Calculated properties

## lithium zinc orthosilicate (No. 7)
DFT (r2SCAN) results
density: 3.49 g/cm³
energy above competing phases: -39 meV/atom
cohesive energy: 5.08 eV/atom

## defect chalcopyrite zinc gallium telluride
DFT (r2SCAN) results
density: 5.51 g/cm³
energy above competing phases: -16 meV/atom
cohesive energy: 2.79 eV/atom
lab value: density 5.67 g/cm³ (defect chalcopyrite, structure uncertain)

## beta-antimony(III,V) oxide
DFT (r2SCAN) results
density: 6.61 g/cm³
energy above competing phases: -85 meV/atom
cohesive energy: 4.24 eV/atom
lab value: SbO2 (cervantite, Pna21): density 6.64 g/cm³; SbO2 (phase not stated): cohesive energy 4.1853 eV per atom (0 K)

## Ra3Sc2O6 (Pc)
DFT (r2SCAN) results
density: 7.01 g/cm³
energy above competing phases: 32 meV/atom
cohesive energy: 5.85 eV/atom

## Cs2SnO3 (Cmcm)
DFT (r2SCAN) results
density: 5.60 g/cm³
energy above competing phases: -51 meV/atom
cohesive energy: 3.94 eV/atom

## K2NiF4-type rubidium tetrafluorozincate (No. 139)
DFT (r2SCAN) results
density: 4.44 g/cm³
energy above competing phases: -12 meV/atom
cohesive energy: 3.78 eV/atom

## MnPtGe (manganese platinum germanide) (No. 62)
DFT (r2SCAN) results
density: 11.04 g/cm³
energy above competing phases: 21 meV/atom
cohesive energy: 4.75 eV/atom
states at Fermi level: 0.29 per eV per atom

## K2NaSb (potassium sodium antimonide) (No. 194)
DFT (r2SCAN) results
density: 2.46 g/cm³
energy above competing phases: -16 meV/atom
cohesive energy: 1.92 eV/atom

## RbLiIn2O4 (rubidium lithium indium oxide) (No. 160)
DFT (r2SCAN) results
density: 5.85 g/cm³
energy above competing phases: 28 meV/atom
cohesive energy: 4.13 eV/atom

## Cl2FGeTl (No. 11)
optB86b-vdW results
density: 4.37 g/cm³
energy above competing phases: 36 meV/atom

## AsSbSe3 (No. 14)
r2SCAN+rVV10 results
density: 5.21 g/cm³
energy above competing phases: 17 meV/atom
cohesive energy: 2.99 eV/atom

## yttrium dioxymonocyanamide (No. 164)
DFT (r2SCAN) results
density: 4.26 g/cm³
energy above competing phases: -66 meV/atom
cohesive energy: 6.84 eV/atom